Al-terminated θ-CuAl2(110) / 1 atomic plane of rock-salt TiN(001) / Al-terminated θ-CuAl2(110) junction, bottom/middle/top, surface cell ratio 5:12:5, ε_max = 2.8%, in-plane rotation of close-packed rows between adjacent crystals 16° (lower interface), 16° (upper interface) by RPBE (remark: the same calculation in r2SCAN missed its lab check; an idealized interface) => work of adhesion of the top CuAl₂ on TiN 0.90 J/m²
Ta-terminated rock-salt TaN(111) / CsCl-type RuAl(110) junction, from bottom to top, interface supercell of 12:8 surface cells, strain no more than 2.2%, close-packed rows 8° off those of the crystal before by RPBE (remark: the same calculation in r2SCAN missed its lab check; an idealized interface) => work of adhesion (W_adh) between the lower TaN slab and the upper RuAl slab 4.44 J/m²
the fcc Rh(111) / 3 atomic planes of Ta-terminated rock-salt TaN(111) / fcc Rh(111) junction, listed from the bottom up, matched at 4:3:4 surface cells, strained by up to 0.1%, each crystal's close-packed rows turned from the last one's by 30° then 30°, the two leads twinned by RPBE (remark: the same calculation in r2SCAN missed its lab check; an idealized interface) => work of adhesion between the TaN and the upper Rh 5.16 J/m²
Mo2N (fcc metal with ordered N in half of its octahedral holes)(001) / fcc Cu(111) junction, from bottom to top, interface supercell of 3:10 surface cells, strain no more than 1.5%, close-packed rows 14° off those of the crystal before by RPBE (remark: the same calculation in r2SCAN missed its lab check; an idealized interface) => work of adhesion between Mo₂N (bottom) and Cu (top) 1.76 J/m²
Mo/TaN/Mo via interface, bcc Mo(110) on both sides, with 11 atomic planes of Ta-terminated rock-salt TaN(111), bottom/middle/top, surface cell ratio 6:5:6, ε_max = 0.9%, in-plane rotation of close-packed rows between adjacent crystals 19° (lower interface), 19° (upper interface) by RPBE (remark: the same calculation in r2SCAN missed its lab check; an idealized interface) => work of adhesion between the TaN and the upper Mo 4.58 J/m²
junction with 2 atomic layers of bcc Ta(110) sandwiched between two bcc Mo(110) electrodes, stacking listed from the bottom, up to 3.1% strain, close-packed rows aligned by RPBE (remark: the same calculation in r2SCAN missed its lab check; an idealized interface) => adhesion energy of the Ta/upper Mo interface 5.25 J/m²
bcc W(110) / 4 atomic planes of hcp Ti(0001) / hcp Ru(0001) junction, bottom/middle/top, surface cell ratio 10:9:12, ε_max = 3.8%, in-plane rotation of close-packed rows between adjacent crystals 0° (lower interface), 29° (upper interface) by RPBE (remark: the same calculation in r2SCAN missed its lab check; an idealized interface) => work of adhesion (between the lower W and the Ti) 4.44 J/m², adhesion energy of the Ti/upper Ru interface 4.26 J/m²
Ta-terminated rock-salt TaN(111) / Al-terminated θ-CuAl2(110) junction, from bottom to top, interface supercell of 7:3 surface cells, strain no more than 1.6%, close-packed rows 17° off those of the crystal before by RPBE (remark: the same calculation in r2SCAN missed its lab check; an idealized interface; a lower structure may exist) => work of adhesion (W_adh) between the lower TaN slab and the upper CuAl₂ slab 3.02 J/m²
the hcp Ru(0001) / Al2Mo-terminated R-3c Al5Mo(0001) junction, listed from the bottom up, matched at 3:1 surface cells, strained by up to 2.3%, close-packed rows parallel by GGA-PBEsol (remark: the same calculation in r2SCAN missed its lab check; an idealized interface) => interfacial work of adhesion, Al₅Mo overlayer on Ru 4.98 J/m²
contact between the (110) face of body-centered cubic molybdenum and the (001) face of ZrSi₂ in the C49 structure, from bottom to top, interface supercell of 12:3 surface cells, strain no more than 1.9%, close-packed rows 17° off those of the crystal before by r²SCAN (remark: this method missed its lab check; an idealized interface) => interfacial work of adhesion, ZrSi₂ overlayer on Mo 3.53 J/m²
fcc/B20 interface with Rh(111) ∥ CoSi(001), from bottom to top, interface supercell of 15:5 surface cells, strain no more than 1.6%, close-packed rows 3° off those of the crystal before by GGA-PBEsol (remark: the same calculation in r2SCAN missed its lab check; an idealized interface) => interfacial work of adhesion, CoSi overlayer on Rh 3.96 J/m²
fcc Cu(001) / Al-terminated θ-CuAl2(001) junction, from bottom to top, interface supercell of 29:5 surface cells, strain no more than 0.7%, close-packed rows 3° off those of the crystal before by r²SCAN (remark: this method missed its lab check; an idealized interface) => interfacial work of adhesion, CuAl₂ overlayer on Cu 2.45 J/m²
L12 Al3Sc(111) / 3 atomic planes of N-terminated rock-salt TiN(111) / L12 Al3Sc(111) junction, stack read upward, surface meshes matched 1:4:1 by count, imposed strain up to 2.3%, close-packed rows and the two electrodes each aligned by r²SCAN (remark: this method missed its lab check; an idealized interface) => work of adhesion of the top Al₃Sc on TiN 3.82 J/m²
bcc Ta(110)/fcc Cu(111) interface, lowest-energy of 3 small configurations, bottom to top, 10:14 surface-cell matching, strain up to 1.6%, close-packed rows rotated 9° between crystals, ~25% of atoms randomly swapped between the two interface planes by GGA-PBEsol (remark: the same calculation in r2SCAN missed its lab check; the mixing is imposed, and needn't be stable) => W_adh for Ta (bottom)/Cu (top), incl. unmixing energy 3.13 J/m²
junction formed by CsCl-type OsSi(110) on bcc Mo(110), from bottom to top, interface supercell of 11:6 surface cells, strain no more than 1.4%, close-packed rows 9° off those of the crystal before by RPBE (remark: the same calculation in r2SCAN missed its lab check; an idealized interface) => interfacial work of adhesion, OsSi overlayer on Mo 3.52 J/m²
the coincidence interface of RuAl(110) with Si-terminated 3C-SiC(111), matched at 13:20 surface cells, rotated by 16.1°, SiC strained by 0.8% and -1.3% by r²SCAN (remark: this method missed its lab check; an idealized interface; its electronic or magnetic state is unsure) => thermodynamic work of adhesion 3.78 J/m²